Calculated properties

Cu1 Pd1 (No. 166), (11-20) surface plane, 9.4 Å film by HISS (remark: doubtful) => density of states within about 0.2 eV of the Fermi energy 0.191 states/eV per atom
Pd7In, (100) film, about 8 Å thick by HSE => density of states within about 0.2 eV of the Fermi energy 0.677 states/eV per atom
In1 Pd2 Sn1 Sr1, slab model of the (100) surface, about 9 Å thick (on the ordered crystal's own axes), with Pb for the outermost Sn by HSEsol => density of states within about 0.2 eV of the Fermi energy 0.484 states/eV per atom
rhombohedral dysprosium oxide fluoride by OFR2 => density of states within about 0.2 eV of the Fermi energy 2.177 states/eV per atom, spin polarization near EF -100 %, largest local magnetic moment (spin contribution) 4.792 μB
Ir3 Zn2 (No. 166), (10-11) surface plane, 7.1 Å film by optB88-vdW => density of states within about 0.2 eV of the Fermi energy 0.931 states/eV per atom
Hf2ZrCoCu2Al3 (Amm2), (110) surface, 7.5 Å film by GGA-PBEsol => density of states within about 0.2 eV of the Fermi energy 0.927 states/eV per atom
Po (polonium) (No. 166), (10-10) surface plane, 12.4 Å film by DFT-LDA => density of states within about 0.2 eV of the Fermi energy 0.325 states/eV per atom
Au3 Ga1 Sn1 (No. 11), (0 0 1) surface plane, 8.6 Å film by r²SCAN => density of states within about 0.2 eV of the Fermi energy 0.385 states/eV per atom
Ge3Te4, (001) film, about 12 Å thick, with S for the outermost Te by TM (remark: doubtful) => density of states within about 0.2 eV of the Fermi energy 0.363 states/eV per atom
Zr3Nb2N5 (C2/m) by r2SCAN+D3(BJ)-ATM+SOC => density of states within about 0.2 eV of the Fermi energy 0.305 states/eV per atom
Co1 Ge2 Y1 (No. 63) by SG4 => density of states within about 0.2 eV of the Fermi energy 0.495 states/eV per atom
BaRhGe3 (I4mm), (100) surface, 11.3 Å film by mBEEF => density of states within about 0.2 eV of the Fermi energy 0.488 states/eV per atom
Mo2 Pt1 Ti3 (No. 123), (1 1 0) surface plane, 8.9 Å film by DFT-LDA => density of states within about 0.2 eV of the Fermi energy 1.099 states/eV per atom
Cr1 V1 (No. 227), (1 1 1) surface plane, 16.6 Å film by r²SCAN => density of states within about 0.2 eV of the Fermi energy 0.880 states/eV per atom
Ru1 Se1 Sn1, slab model of the (010) surface, about 9 Å thick (on the ordered crystal's own axes), with S for the outermost Se by HSE => density of states within about 0.2 eV of the Fermi energy 0.401 states/eV per atom
Al1 C2 S1 Ti4 (No. 187), (11-20) surface plane, 4.7 Å film by HSE => density of states within about 0.2 eV of the Fermi energy 0.464 states/eV per atom